Relaxed structures from a DFT study of interstitial V at the 90° Shockley partial in Si (Fd-3m)

They can include metastable forms and reference structures, such as a clean host or a free molecule. Learned potentials proposed many of the starting structures, and made any amorphous part.

The defect in the dipole's cell (Si576V, charge +2, net moment 3 μB), relaxed in r2SCAN:
577
Lattice="18.8602 -18.9094 0.0129 21.0645 18.9094 -0.0214 0 0 15.3992" pbc="T T T"
Si 19.643 -16.15 0.019
Si 21.831 -15.348 0.02
Si 15.075 -12.993 0.013
Si 21.738 -12.991 0.014
Si 17.297 -12.2 0.016
Si 23.923 -12.163 0.013
Si 10.551 -9.85 0.015
Si 17.262 -9.836 0.012
Si 23.897 -9.822 0.009
Si 19.489 -9.054 0.012
Si 19.515 -6.695 0.012
Si 26.125 -6.706 0
Si 28.34 -5.954 0.022
Si 8.26 -5.881 0.01
Si 15.071 -5.896 0.005
Si 21.744 -5.909 0.009
Si 21.838 -3.551 0.009
Si 28.389 -3.611 0.03
Si 15.167 -3.529 0.004
Si 3.682 -2.757 0.02
Si 17.441 -2.757 0.005
Si 24.078 -2.779 0.001
Si 17.736 -0.407 0.014
Si 1.084 0.397 0.031
Si 19.974 0.4 -0.005
Si 20.254 2.749 0.006
Si 34.038 2.705 0.014
Si 7.339 2.79 0.002
Si 13.743 2.895 0.017
Si 29.333 3.535 0.046
Si 15.952 3.605 0.007
Si 22.502 3.551 0.004
Si 36.244 3.555 0.001
Si 16.014 5.94 0.01
Si 22.61 5.908 0.003
Si 29.357 5.917 0.018
Si 18.223 6.711 0.003
Si 24.853 6.685 0.006
Si 31.627 6.658 -0.002
Si 11.643 9.06 -0.009
Si 18.247 9.057 0.005
Si 24.89 9.051 0.003
Si 13.849 9.82 0.026
Si 20.454 9.85 -0.001
Si 27.125 9.834 0.013
Si 20.424 12.204 -0.003
Si 27.103 12.21 0.001
Si 16.024 12.935 -0.008
Si 22.632 12.995 -0.005
Si 22.539 15.354 -0.006
Si 18.112 16.129 -0.007
Si 30.603 -2.902 0.147
Si 3.35 -0.398 0.082
Si 7.63 0.428 0.073
Si 13.831 12.153 0.057
Si 13.349 0.613 0.264
Si 31.159 -0.682 0.679
Si 11.135 0.616 1.256
Si 33.367 -0.595 1.682
Si 11.72 -3.423 1.806
Si 10.578 2.867 1.761
Si 16.33 -16.145 1.944
Si 18.53 -15.343 1.945
Si 18.425 -12.987 1.939
Si 25.024 -12.96 1.924
Si 13.906 -12.251 1.938
Si 20.632 -12.198 1.937
Si 13.895 -9.858 1.93
Si 20.597 -9.842 1.934
Si 27.186 -9.822 1.908
Si 16.136 -9.061 1.94
Si 29.405 -9.101 1.928
Si 9.433 -9.036 1.944
Si 22.806 -9.045 1.935
Si 29.402 -6.781 1.937
Si 16.166 -6.685 1.942
Si 22.832 -6.695 1.933
Si 9.436 -6.631 1.93
Si 18.414 -5.909 1.938
Si 25.05 -5.918 1.926
Si 11.689 -5.822 1.869
Si 25.135 -3.564 1.931
Si 4.835 -3.533 1.95
Si 18.514 -3.545 1.941
Si 33.753 -2.894 1.933
Si 20.766 -2.755 1.933
Si 27.36 -2.813 1.948
Si 14.058 -2.7 1.909
Si 27.613 -0.455 1.889
Si 21.034 -0.403 1.915
Si 23.303 0.399 1.881
Si 37.719 0.405 1.921
Si 23.606 2.747 1.919
Si 4.076 2.76 1.935
Si 16.964 2.755 1.937
Si 32.767 3.395 1.919
Si 19.19 3.548 1.934
Si 25.898 3.501 1.94
Si 6.227 3.607 1.906
Si 12.711 3.729 1.922
Si 32.727 5.81 1.922
Si 19.293 5.903 1.929
Si 25.979 5.879 1.92
Si 12.734 6.036 1.932
Si 14.948 6.737 1.935
Si 21.516 6.701 1.929
Si 8.342 6.765 1.863
Si 28.266 9.045 1.938
Si 14.954 9.064 1.946
Si 21.554 9.06 1.927
Si 17.152 9.845 1.93
Si 23.778 9.849 1.926
Si 17.121 12.188 1.93
Si 23.756 12.213 1.924
Si 19.312 12.986 1.924
Si 25.979 13.01 1.927
Si 19.217 15.336 1.918
Si 21.401 16.142 1.917
Si 21.088 18.501 1.929
Si 31.596 -6.022 2.021
Si 7.059 -2.705 1.957
Si 14.529 -0.372 2.01
Si 4.48 0.414 2.002
Si 16.746 0.402 1.962
Si 30.424 2.635 2.008
Si 28.236 6.645 1.975
Si 31.584 -3.697 2.094
Si 6.793 -0.339 2.108
Si 29.858 0.283 2.383
Si 11.234 -0.341 3.463
Si 34.267 0.346 3.7
Si 9.468 3.682 3.696
Si 26.088 -9.074 3.84
Si 12.779 -9.03 3.847
Si 12.793 -6.63 3.825
Si 10.66 -2.648 3.755
Si 24.301 -0.411 3.821
Si 36.578 -0.419 3.788
Si 1.106 0.406 3.85
Si 26.521 0.38 3.78
Si 33.994 2.708 3.835
Si 13.684 2.783 3.828
Si 22.516 3.546 3.849
Si 36.218 3.537 3.836
Si 22.623 5.908 3.847
Si 9.449 6.006 3.765
Si 24.868 6.688 3.847
Si 24.909 9.064 3.845
Si 20.415 12.194 3.849
Si 27.147 12.258 3.847
Si 22.621 12.986 3.847
Si 22.522 15.342 3.842
Si 18.113 16.144 3.84
Si 19.649 -16.146 3.871
Si 21.834 -15.342 3.871
Si 15.069 -13.007 3.86
Si 21.734 -12.992 3.863
Si 17.293 -12.211 3.862
Si 23.927 -12.196 3.858
Si 10.549 -9.867 3.862
Si 23.889 -9.853 3.857
Si 17.264 -9.847 3.86
Si 19.489 -9.061 3.859
Si 19.52 -6.701 3.857
Si 26.09 -6.747 3.852
Si 28.305 -6.046 3.855
Si 15.055 -5.87 3.864
Si 21.745 -5.908 3.857
Si 8.323 -5.801 3.864
Si 28.327 -3.737 3.87
Si 21.846 -3.553 3.853
Si 34.822 -3.612 3.884
Si 15.126 -3.493 3.87
Si 8.312 -3.386 3.855
Si 3.657 -2.766 3.865
Si 24.074 -2.764 3.851
Si 17.42 -2.743 3.868
Si 3.337 -0.406 3.873
Si 17.72 -0.394 3.922
Si 13.431 0.426 3.903
Si 19.991 0.398 3.876
Si 20.267 2.749 3.855
Si 26.984 2.701 3.882
Si 7.294 2.892 3.858
Si 15.9 3.553 3.858
Si 29.365 5.813 3.904
Si 15.991 5.905 3.859
Si 31.612 6.636 3.854
Si 18.205 6.688 3.853
Si 11.641 6.77 3.853
Si 18.237 9.038 3.851
Si 11.638 9.09 3.861
Si 13.856 9.812 3.878
Si 20.444 9.839 3.852
Si 27.147 9.865 3.856
Si 13.845 12.134 3.912
Si 16.021 12.954 3.862
Si 30.464 -2.884 4.024
Si 29.32 3.402 3.962
Si 7.703 0.602 4.125
Si 29.892 -0.649 4.597
Si 9.907 0.607 5.125
Si 27.673 -0.622 5.543
Si 10.445 2.851 5.629
Si 11.711 -3.433 5.74
Si 33.424 -0.437 5.723
Si 37.7 0.397 5.711
Si 8.355 6.746 5.715
Si 21.105 18.509 5.745
Si 16.302 -16.155 5.788
Si 18.51 -15.355 5.793
Si 18.414 -12.997 5.791
Si 25.022 -12.946 5.797
Si 13.944 -12.203 5.784
Si 20.623 -12.209 5.789
Si 20.586 -9.853 5.787
Si 13.917 -9.828 5.771
Si 27.193 -9.831 5.761
Si 22.794 -9.063 5.781
Si 29.398 -9.068 5.795
Si 9.431 -9.045 5.788
Si 16.153 -9.046 5.782
Si 16.181 -6.68 5.779
Si 22.813 -6.717 5.783
Si 29.396 -6.745 5.804
Si 9.435 -6.644 5.785
Si 31.601 -6.007 5.842
Si 18.426 -5.906 5.782
Si 25.024 -5.95 5.777
Si 11.682 -5.831 5.763
Si 25.081 -3.615 5.782
Si 4.82 -3.55 5.781
Si 18.532 -3.547 5.78
Si 27.289 -2.906 5.774
Si 20.782 -2.752 5.78
Si 33.708 -2.798 5.787
Si 7.029 -2.708 5.772
Si 14.019 -2.695 5.819
Si 21.067 -0.404 5.788
Si 4.317 0.408 5.825
Si 16.59 0.407 5.848
Si 23.307 0.405 5.77
Si 16.952 2.749 5.785
Si 4.078 2.772 5.785
Si 23.597 2.753 5.778
Si 19.186 3.54 5.777
Si 25.868 3.532 5.784
Si 32.861 3.515 5.786
Si 6.235 3.629 5.802
Si 12.657 3.583 5.755
Si 12.701 5.929 5.764
Si 19.292 5.899 5.777
Si 25.971 5.896 5.777
Si 32.788 5.886 5.775
Si 14.914 6.693 5.784
Si 21.518 6.691 5.774
Si 28.229 6.658 5.8
Si 14.937 9.032 5.799
Si 28.262 9.047 5.78
Si 21.554 9.051 5.773
Si 17.143 9.815 5.776
Si 23.778 9.836 5.772
Si 17.123 12.157 5.773
Si 23.751 12.201 5.768
Si 19.307 12.986 5.772
Si 25.972 12.996 5.77
Si 19.219 15.343 5.768
Si 21.406 16.146 5.768
Si 31.584 -3.684 5.897
Si 6.527 -0.374 5.886
Si 14.267 -0.334 5.948
Si 30.641 2.678 5.879
Si 31.249 0.379 6.183
Si 9.814 -0.373 7.31
Si 10.409 -2.681 7.597
Si 24.444 -0.413 7.643
Si 26.758 0.339 7.553
Si 34.521 0.372 7.611
Si 9.464 3.675 7.588
Si 9.44 5.997 7.642
Si 19.639 -16.15 7.72
Si 21.828 -15.348 7.721
Si 15.074 -12.994 7.714
Si 21.737 -12.992 7.715
Si 17.295 -12.2 7.717
Si 23.922 -12.163 7.713
Si 10.551 -9.86 7.715
Si 17.263 -9.836 7.713
Si 23.897 -9.822 7.709
Si 19.488 -9.053 7.712
Si 12.787 -9.05 7.697
Si 26.105 -9.042 7.686
Si 12.816 -6.664 7.675
Si 19.518 -6.692 7.712
Si 26.125 -6.703 7.701
Si 8.26 -5.883 7.709
Si 15.072 -5.895 7.705
Si 21.746 -5.904 7.709
Si 28.337 -5.936 7.724
Si 28.383 -3.592 7.733
Si 34.814 -3.638 7.685
Si 8.186 -3.509 7.699
Si 15.169 -3.529 7.705
Si 21.849 -3.545 7.71
Si 3.681 -2.756 7.72
Si 17.444 -2.756 7.705
Si 24.083 -2.755 7.703
Si 17.744 -0.407 7.713
Si 36.728 -0.413 7.667
Si 1.079 0.397 7.734
Si 19.985 0.398 7.696
Si 20.257 2.748 7.705
Si 27.021 2.697 7.665
Si 34.019 2.706 7.713
Si 7.339 2.79 7.702
Si 13.744 2.894 7.716
Si 29.326 3.439 7.732
Si 22.505 3.546 7.702
Si 15.953 3.605 7.707
Si 36.228 3.552 7.705
Si 29.364 5.835 7.714
Si 16.014 5.939 7.709
Si 22.615 5.904 7.702
Si 31.61 6.649 7.696
Si 11.644 6.74 7.684
Si 18.224 6.711 7.703
Si 24.857 6.682 7.702
Si 24.892 9.048 7.7
Si 11.641 9.063 7.692
Si 18.248 9.057 7.704
Si 13.848 9.82 7.723
Si 20.455 9.85 7.698
Si 27.128 9.827 7.707
Si 20.423 12.205 7.696
Si 27.105 12.204 7.698
Si 16.022 12.937 7.689
Si 22.631 12.995 7.695
Si 22.538 15.354 7.694
Si 18.108 16.133 7.69
Si 3.347 -0.398 7.783
Si 7.63 0.428 7.773
Si 13.829 12.152 7.754
Si 30.595 -2.86 7.852
Si 13.35 0.612 7.963
Si 31.145 -0.62 8.352
Si 11.136 0.616 8.954
Si 33.341 -0.613 9.365
Si 11.72 -3.423 9.506
Si 10.578 2.867 9.46
Si 16.321 -16.147 9.644
Si 18.523 -15.345 9.647
Si 18.422 -12.989 9.639
Si 25.023 -12.96 9.623
Si 13.9 -12.252 9.637
Si 20.63 -12.198 9.638
Si 13.894 -9.86 9.629
Si 20.597 -9.843 9.634
Si 27.185 -9.821 9.608
Si 16.135 -9.061 9.639
Si 29.402 -9.095 9.629
Si 9.432 -9.038 9.64
Si 22.805 -9.044 9.635
Si 29.398 -6.774 9.636
Si 16.167 -6.685 9.641
Si 22.833 -6.694 9.633
Si 9.437 -6.634 9.629
Si 18.415 -5.907 9.638
Si 25.048 -5.912 9.626
Si 11.688 -5.822 9.569
Si 25.138 -3.561 9.628
Si 4.835 -3.534 9.648
Si 18.518 -3.544 9.641
Si 33.754 -2.901 9.627
Si 20.77 -2.752 9.632
Si 14.058 -2.701 9.608
Si 21.05 -0.401 9.618
Si 27.608 -0.43 9.592
Si 23.323 0.393 9.569
Si 37.705 0.403 9.62
Si 23.614 2.742 9.615
Si 4.076 2.76 9.634
Si 16.966 2.755 9.636
Si 32.735 3.392 9.626
Si 19.192 3.547 9.632
Si 25.9 3.502 9.603
Si 6.227 3.607 9.605
Si 12.712 3.729 9.621
Si 32.723 5.806 9.616
Si 19.295 5.902 9.628
Si 25.984 5.876 9.616
Si 12.734 6.036 9.63
Si 28.244 6.638 9.647
Si 14.949 6.736 9.634
Si 21.518 6.699 9.625
Si 8.341 6.766 9.563
Si 28.267 9.036 9.632
Si 14.954 9.063 9.644
Si 21.554 9.059 9.625
Si 17.152 9.846 9.629
Si 23.779 9.847 9.624
Si 17.12 12.189 9.627
Si 23.756 12.211 9.623
Si 19.311 12.987 9.622
Si 25.98 13.009 9.623
Si 19.215 15.337 9.614
Si 21.399 16.143 9.617
Si 21.079 18.5 9.631
Si 31.594 -6.025 9.717
Si 27.353 -2.786 9.657
Si 7.058 -2.706 9.656
Si 14.531 -0.373 9.709
Si 4.479 0.414 9.702
Si 16.749 0.402 9.66
Si 30.389 2.656 9.714
Si 31.585 -3.703 9.773
Si 6.792 -0.339 9.808
Si 29.805 0.354 9.978
Si 11.235 -0.341 11.162
Si 34.243 0.334 11.382
Si 9.468 3.681 11.395
Si 26.089 -9.071 11.54
Si 12.777 -9.03 11.545
Si 26.092 -6.743 11.55
Si 12.793 -6.63 11.524
Si 24.077 -2.76 11.548
Si 10.66 -2.648 11.453
Si 24.307 -0.408 11.528
Si 36.564 -0.422 11.494
Si 1.103 0.405 11.548
Si 26.526 0.386 11.494
Si 33.98 2.698 11.526
Si 13.685 2.783 11.527
Si 22.518 3.546 11.54
Si 36.208 3.532 11.54
Si 22.623 5.908 11.546
Si 9.449 6.006 11.464
Si 31.608 6.638 11.548
Si 24.869 6.687 11.539
Si 24.909 9.064 11.545
Si 27.147 9.866 11.548
Si 20.415 12.194 11.547
Si 27.147 12.258 11.544
Si 22.621 12.985 11.546
Si 22.521 15.341 11.541
Si 18.114 16.143 11.54
Si 19.65 -16.146 11.569
Si 21.835 -15.342 11.57
Si 15.063 -13.012 11.557
Si 21.735 -12.992 11.562
Si 17.289 -12.214 11.562
Si 23.927 -12.195 11.558
Si 10.549 -9.866 11.561
Si 23.89 -9.851 11.556
Si 17.262 -9.849 11.559
Si 19.488 -9.062 11.559
Si 19.52 -6.702 11.557
Si 28.304 -6.035 11.559
Si 15.055 -5.87 11.563
Si 21.746 -5.906 11.556
Si 8.323 -5.801 11.562
Si 28.327 -3.722 11.567
Si 21.849 -3.551 11.553
Si 34.824 -3.616 11.576
Si 15.126 -3.493 11.57
Si 8.312 -3.386 11.554
Si 3.657 -2.767 11.564
Si 17.42 -2.743 11.566
Si 3.335 -0.407 11.571
Si 17.72 -0.394 11.622
Si 13.432 0.426 11.601
Si 19.991 0.398 11.57
Si 20.268 2.749 11.555
Si 26.976 2.711 11.558
Si 7.295 2.892 11.557
Si 29.297 3.442 11.646
Si 15.901 3.554 11.557
Si 29.354 5.838 11.601
Si 15.991 5.905 11.559
Si 18.206 6.689 11.552
Si 11.641 6.77 11.551
Si 18.237 9.039 11.55
Si 11.638 9.089 11.558
Si 13.857 9.809 11.576
Si 20.444 9.838 11.55
Si 13.846 12.13 11.605
Si 16.022 12.95 11.562
Si 30.476 -2.896 11.708
Si 7.704 0.602 11.824
Si 29.956 -0.631 12.158
Si 9.908 0.607 12.824
Si 27.763 -0.584 13.23
Si 10.445 2.851 13.328
Si 11.71 -3.432 13.439
Si 33.45 -0.447 13.442
Si 37.699 0.395 13.407
Si 8.356 6.745 13.414
Si 21.105 18.507 13.445
Si 16.307 -16.156 13.484
Si 18.514 -15.355 13.491
Si 18.415 -12.996 13.489
Si 25.022 -12.946 13.496
Si 13.936 -12.218 13.482
Si 20.625 -12.206 13.488
Si 13.909 -9.837 13.469
Si 20.589 -9.85 13.486
Si 27.193 -9.832 13.459
Si 16.148 -9.054 13.481
Si 22.799 -9.057 13.48
Si 29.399 -9.072 13.493
Si 9.431 -9.041 13.485
Si 29.399 -6.75 13.498
Si 16.177 -6.685 13.478
Si 22.821 -6.709 13.482
Si 9.435 -6.64 13.484
Si 31.606 -6.018 13.539
Si 18.423 -5.91 13.48
Si 25.035 -5.938 13.476
Si 11.682 -5.829 13.462
Si 4.82 -3.55 13.48
Si 18.527 -3.551 13.479
Si 25.102 -3.597 13.476
Si 27.316 -2.874 13.487
Si 20.777 -2.755 13.477
Si 33.714 -2.812 13.487
Si 7.029 -2.708 13.471
Si 14.018 -2.694 13.518
Si 21.053 -0.406 13.49
Si 4.319 0.407 13.522
Si 16.587 0.408 13.545
Si 23.289 0.411 13.455
Si 16.952 2.75 13.484
Si 4.08 2.772 13.483
Si 23.589 2.758 13.479
Si 19.186 3.541 13.475
Si 25.863 3.535 13.457
Si 32.858 3.484 13.497
Si 6.236 3.629 13.501
Si 12.658 3.583 13.454
Si 12.702 5.928 13.462
Si 19.292 5.9 13.476
Si 25.964 5.903 13.479
Si 32.771 5.868 13.47
Si 14.914 6.693 13.484
Si 21.518 6.692 13.471
Si 28.214 6.682 13.486
Si 14.937 9.032 13.499
Si 21.553 9.051 13.473
Si 28.256 9.067 13.482
Si 17.144 9.815 13.477
Si 23.778 9.836 13.471
Si 17.123 12.156 13.473
Si 23.751 12.201 13.468
Si 19.308 12.985 13.471
Si 25.972 12.995 13.469
Si 19.22 15.341 13.466
Si 21.406 16.145 13.468
Si 31.59 -3.696 13.583
Si 6.527 -0.374 13.584
Si 14.265 -0.333 13.647
Si 30.591 2.683 13.553
Si 31.24 0.347 13.827
Si 9.814 -0.373 15.009
Si 10.409 -2.68 15.296
Si 24.378 -0.433 15.341
Si 26.688 0.331 15.256
Si 34.537 0.377 15.321
Si 9.464 3.674 15.287
Si 9.441 5.997 15.341
Si 12.79 -9.048 15.396
Si 26.105 -9.045 15.385
Si 12.815 -6.663 15.374
Si 34.816 -3.638 15.391
Si 8.186 -3.508 15.398
Si 36.742 -0.417 15.371
V 29.183 1.012 15.379
Si 26.985 2.723 15.373
Si 11.645 6.738 15.383
